tetragonal Pd₂PtCu₅ intermetallic (space group No. 139) was studied in r2SCAN, where its Pd 4d electron count per atom (filled states) equals 9.5, its palladium 4d band centre (filled states only, Fermi level at zero) equals -2.79 eV, its Pt 5d electron count per atom (filled states) equals 9.2, its platinum 5d band centre (filled states only, Fermi level at zero) equals -3.13 eV, its Cu 3d electron count per atom (filled states) equals 9.8 and its copper 3d band centre (filled states only, Fermi level at zero) equals -2.32 eV.
RaWF6 (space group C2/m) was studied in r2SCAN+U, where its W 5d electron count per atom (filled states) equals 3.3, its centre of gravity of the occupied W 5d states with respect to the top of the valence band equals -3.90 eV, its F 2p electron count per atom (filled states) equals 5.6 and its centre of gravity of the occupied F 2p states with respect to the top of the valence band equals -4.84 eV.
Within r2SCAN, monoclinic Cs₂Nb₃O₅F₇ (space group No. 15) is found to have a F 2p electron count per atom (filled states) of 5.6 and a centre of gravity of the occupied F 2p states with respect to the top of the valence band of -3.01 eV.
trigonal Sr₃Ga₂SbO₉ (space group No. 164) was studied in r2SCAN, where its Ga 4s electron count per atom (filled states) equals 0.4, its gallium 4s band centre (filled states only, Fermi level at zero) equals -6.34 eV, its Ga 4p electron count per atom (filled states) equals 0.7, its gallium 4p band centre (filled states only, Fermi level at zero) equals -3.89 eV, its Sb 5s electron count per atom (filled states) equals 0.6 and its antimony 5s band centre (filled states only, Fermi level at zero) equals -8.19 eV.
tetragonal AgMg₄(AsO₄)₃ (space group No. 122) was studied in r2SCAN, where its Ag 4d electron count per atom (filled states) equals 9.9, its centre of gravity of the occupied Ag 4d states with respect to the top of the valence band equals -1.16 eV, its As 4s electron count per atom (filled states) equals 0.5, its centre of gravity of the occupied As 4s states with respect to the top of the valence band equals -9.52 eV, its As 4p electron count per atom (filled states) equals 1.2 and its centre of gravity of the occupied As 4p states with respect to the top of the valence band equals -5.89 eV.
monoclinic barium thorium uranium sulfide Ba₂ThUS₆ (space group No. 14) was studied in r2SCAN+rVV10, where its U 5f electron count per atom (filled states) equals 2.9, its centre of gravity of the occupied U 5f states with respect to the top of the valence band equals -0.88 eV, its S 3p electron count per atom (filled states) equals 4.8 and its centre of gravity of the occupied S 3p states with respect to the top of the valence band equals -2.69 eV.
Within r2SCAN, HfNbZn2 (space group P4/mmm) is found to have a Hf 5d electron count per atom (filled states) of 3.5, a hafnium 5d band centre (filled states only, Fermi level at zero) of -1.99 eV, a Nb 4d electron count per atom (filled states) of 4.8, a niobium 4d band centre (filled states only, Fermi level at zero) of -1.65 eV, a Zn 3d electron count per atom (filled states) of 9.9 and a zinc 3d band centre (filled states only, Fermi level at zero) of -7.24 eV.
monoclinic Y₈As₃Se₄ (space group No. 12) was studied in r2SCAN+rVV10, where its Y 4d electron count per atom (filled states) equals 2.1, its As 4s electron count per atom (filled states) equals 1.5, its arsenic 4s band centre (filled states only, Fermi level at zero) equals -11.40 eV, its As 4p electron count per atom (filled states) equals 3.9, its arsenic 4p band centre (filled states only, Fermi level at zero) equals -3.27 eV and its Se 4p electron count per atom (filled states) equals 4.6.
Fe14GaAl (space group Cmmm) was studied in r2SCAN, where its Fe 3d electron count per atom (filled states) equals 6.8, its iron 3d band centre (filled states only, Fermi level at zero) equals -2.43 eV, its Ga 4s electron count per atom (filled states) equals 1.2, its gallium 4s band centre (filled states only, Fermi level at zero) equals -7.70 eV, its Ga 4p electron count per atom (filled states) equals 2.8 and its gallium 4p band centre (filled states only, Fermi level at zero) equals -4.01 eV.
Within r2SCAN, Ti2TaP2 (space group P4/mbm) is found to have a Ti 3d electron count per atom (filled states) of 3.0, a titanium 3d band centre (filled states only, Fermi level at zero) of -2.57 eV, a Ta 5d electron count per atom (filled states) of 4.3, a tantalum 5d band centre (filled states only, Fermi level at zero) of -2.73 eV, a P 3p electron count per atom (filled states) of 3.7 and a phosphorus 3p band centre (filled states only, Fermi level at zero) of -4.99 eV.
Within r2SCAN, Ti4VZn (space group C2/m) is found to have a Ti 3d electron count per atom (filled states) of 3.0, a titanium 3d band centre (filled states only, Fermi level at zero) of -1.29 eV, a V 3d electron count per atom (filled states) of 3.9, a vanadium 3d band centre (filled states only, Fermi level at zero) of -1.76 eV, a Zn 3d electron count per atom (filled states) of 9.9 and a zinc 3d band centre (filled states only, Fermi level at zero) of -7.21 eV.
orthorhombic NiCuZn intermetallic (space group No. 44) was studied in r2SCAN, where its Ni 3d electron count per atom (filled states) equals 9.0, its nickel 3d band centre (filled states only, Fermi level at zero) equals -1.51 eV, its Cu 3d electron count per atom (filled states) equals 9.8, its copper 3d band centre (filled states only, Fermi level at zero) equals -3.17 eV, its Zn 3d electron count per atom (filled states) equals 10 and its zinc 3d band centre (filled states only, Fermi level at zero) equals -7.55 eV.
orthorhombic V₃Ru₇ intermetallic (space group No. 71) was studied in r2SCAN, where its V 3d electron count per atom (filled states) equals 3.8, its vanadium 3d band centre (filled states only, Fermi level at zero) equals -2.21 eV, its Ru 4d electron count per atom (filled states) equals 7.2 and its ruthenium 4d band centre (filled states only, Fermi level at zero) equals -2.89 eV.
orthorhombic Nb₂Co₃Ni₃ intermetallic (space group No. 47) was studied in r2SCAN, where its Nb 4d electron count per atom (filled states) equals 4.4, its niobium 4d band centre (filled states only, Fermi level at zero) equals -3.57 eV, its Co 3d electron count per atom (filled states) equals 7.9, its cobalt 3d band centre (filled states only, Fermi level at zero) equals -2.06 eV, its Ni 3d electron count per atom (filled states) equals 8.8 and its nickel 3d band centre (filled states only, Fermi level at zero) equals -2.45 eV.
L12 TaRh₃ was studied in r2SCAN, where its Ta 5d electron count per atom (filled states) equals 3.7, its tantalum 5d band centre (filled states only, Fermi level at zero) equals -3.35 eV, its Rh 4d electron count per atom (filled states) equals 8.2 and its rhodium 4d band centre (filled states only, Fermi level at zero) equals -3.08 eV.
monoclinic lanthanum magnesium germanide La₅Mg₈Ge₈ (space group No. 12) was studied in r2SCAN, where its Ge 4p electron count per atom (filled states) equals 3.7 and its germanium 4p band centre (filled states only, Fermi level at zero) equals -2.44 eV.
monoclinic CoC₄O₄·6H₂O (space group No. 14) was studied in r2SCAN+U+rVV10, where its O 2p electron count per atom (filled states) equals 4.9 and its centre of gravity of the occupied O 2p states with respect to the top of the valence band equals -4.04 eV.
orthorhombic Rh₆In₅Al intermetallic (space group No. 65) was studied in r2SCAN, where its Al 3p electron count per atom (filled states) equals 2.0 and its aluminum 3p band centre (filled states only, Fermi level at zero) equals -4.30 eV.
monoclinic silver plutonium ruthenium oxide AgPuRuO₆ (space group No. 15) was studied in r2SCAN+U, where its Ag 4d electron count per atom (filled states) equals 9.4, its centre of gravity of the occupied Ag 4d states with respect to the top of the valence band equals -3.04 eV, its Pu 6d electron count per atom (filled states) equals 1.4, its centre of gravity of the occupied Pu 6d states with respect to the top of the valence band equals -4.38 eV, its Pu 5f electron count per atom (filled states) equals 4.8 and its centre of gravity of the occupied Pu 5f states with respect to the top of the valence band equals -1.85 eV.
Within r2SCAN, Ru4InSn6 (space group I-42m) is found to have a Ru 4d electron count per atom (filled states) of 7.6, a ruthenium 4d band centre (filled states only, Fermi level at zero) of -2.00 eV, an In 5s electron count per atom (filled states) of 1.2, an indium 5s band centre (filled states only, Fermi level at zero) of -5.03 eV, an In 5p electron count per atom (filled states) of 1.8 and an indium 5p band centre (filled states only, Fermi level at zero) of -3.33 eV.
hexagonal niobium vanadium telluride Nb₃VTe₆ (space group No. 182) was studied in r2SCAN+rVV10, where its Nb 4d electron count per atom (filled states) equals 4.4, its niobium 4d band centre (filled states only, Fermi level at zero) equals -2.56 eV, its V 3d electron count per atom (filled states) equals 3.9, its vanadium 3d band centre (filled states only, Fermi level at zero) equals -2.06 eV, its Te 5s electron count per atom (filled states) equals 1.7 and its tellurium 5s band centre (filled states only, Fermi level at zero) equals -11.95 eV.
Na2LiInI4 (space group Cmcm) was studied in r2SCAN+rVV10, where its In 5s electron count per atom (filled states) equals 2.0, its centre of gravity of the occupied In 5s states with respect to the top of the valence band equals -2.53 eV, its In 5p electron count per atom (filled states) equals 0.9, its I 5p electron count per atom (filled states) equals 5.6 and its centre of gravity of the occupied I 5p states with respect to the top of the valence band equals -1.63 eV.
Within r2SCAN, HfNiZnAl (space group F-43m) is found to have a Hf 5d electron count per atom (filled states) of 3.6, a hafnium 5d band centre (filled states only, Fermi level at zero) of -3.12 eV, a Ni 3d electron count per atom (filled states) of 8.9, a nickel 3d band centre (filled states only, Fermi level at zero) of -2.41 eV, a Zn 3d electron count per atom (filled states) of 9.9 and a zinc 3d band centre (filled states only, Fermi level at zero) of -8.37 eV.
Within r2SCAN, monoclinic LiYO₂ is found to have an Y 4d electron count per atom (filled states) of 1.3, a centre of gravity of the occupied Y 4d states with respect to the top of the valence band of -1.91 eV, an O 2p electron count per atom (filled states) of 5.1 and a centre of gravity of the occupied O 2p states with respect to the top of the valence band of -1.34 eV.